Simulation summary

Crystal; Space group; Case; Theory; Result; experiment
tetrataenite (NiFe); -; Pt dopant on a Ni site, +0.75% equibiaxial strain parallel to (001), Pt doping level 12.5%; DFT (PBEsol); "lattice parameter a 2.502 Å; c 3.563 Å; doped-site bond distance d_avg, averaged over the 12 nearest neighbours 2.548 Å; relative variation of the volume per atom 2.269 %"; -
W2MoSi6; Immm, orthorhombic; -; DFT (PBE); "lattice parameter a 3.225 Å; b lattice parameter 7.868 Å; c 9.679 Å; calculated density 8.548 g/cc; avg. NN distance rNN 2.608 Å; shortest interatomic distance d_min 2.597 Å"; -
trivanadium silicide; P4_2/mmc, tetragonal; +1.5% biaxial strain in the (001) plane; DFT (PBEsol); "lattice parameter a 4.721 Å; c 4.576 Å"; unstrained V3Si (tetragonal, P42/mmc): a = 4.718, c = 4.72 Å (single crystal, 16 K, undeformed, 24.6 at% Si, pseudo-cubic cell axes, Kossel X-ray diffraction)
Pt5Cu3Al2; C2/m, monoclinic; Zn dopant on a Pt site (next to 2 Al, 4 Cu and 6 Pt), 6.67% Zn-doped; DFT (PBEsol); "lattice parameter a 4.819 Å; b lattice parameter 13.82 Å; c 4.463 Å; doped-site bond distance d_avg, averaged over the 12 nearest neighbours 2.670 Å; relative variation of the volume per atom -0.265 %"; -
ordered Cd0.2Zn0.8Se; Cm, monoclinic; S dopant on a Se site (site 5 of 5), on 1 of 15 sublattice sites; DFT (r2SCAN); "lattice parameter a 7.020 Å; b lattice parameter 4.053 Å; c 16.80 Å; doped-site bond distance d_avg, averaged over the 4 nearest neighbours 2.464 Å; relative variation of the volume per atom -0.929 %"; -
Sn2SSe3; P21/m; In substituting for Sn (next to 1 S and 5 Se), 12.5% In; rev-vdW-DF2; "lattice parameter a 6.683 Å; b lattice parameter 3.835 Å; c 11.69 Å; doped-site bond distance d_avg, averaged over the 6 nearest neighbours 2.740 Å; relative variation of the volume per atom -2.062 %"; -
CoAg2Al3; P3m1, trigonal; B dopant on an Al site (site 3 of 3), on 1 of 12 sublattice sites; DFT (PBE); "lattice parameter a 2.874 Å; c 12.82 Å; doped-site bond distance d_avg, averaged over the 3 nearest neighbours 1.913 Å; relative variation of the volume per atom -0.930 %"; -
Ga2AlPAs2; Cm, monoclinic; -; DFT (r2SCAN); "lattice parameter a 13.12 Å; b lattice parameter 3.959 Å; c 5.597 Å; calculated density 4.383 g/cc; avg. NN distance rNN 2.395 Å; cell angle beta (conventional cell) 115.2 °"; -
ordered GeS0.5Se1.5; C2, monoclinic; As dopant on a Se site (site 1 of 2), 8.33% As-doped; DFT (r2SCAN); "lattice parameter a 10.98 Å; b lattice parameter 5.885 Å; c 5.777 Å; doped-site bond distance d_avg, averaged over the 2 nearest neighbours 2.438 Å; relative variation of the volume per atom -0.902 %"; -
ordered Rb0.4K0.6Cl; C2/m, monoclinic; -; DFT (PBEsol); "lattice parameter a 16.09 Å; b lattice parameter 5.345 Å; c 6.586 Å; calculated density 2.837 g/cc; avg. NN distance rNN 3.234 Å; cell angle beta (conventional cell) 105.8 °"; -
Zr2AlN MAX phase; -; -; DFT (PBEsol); "lattice parameter a 3.222 Å; c 14.32 Å; calculated density 5.765 g/cc; avg. NN distance rNN 2.429 Å; shortest interatomic distance d_min 2.248 Å"; -
LiCa2Tl; Fm-3m, cubic; Ge dopant on a Tl site, on 1 of 8 sublattice sites; DFT (PBEsol); "lattice parameter a 7.567 Å; doped-site bond distance d_avg, averaged over the 8 nearest neighbours 3.210 Å; relative variation of the volume per atom -1.753 %"; -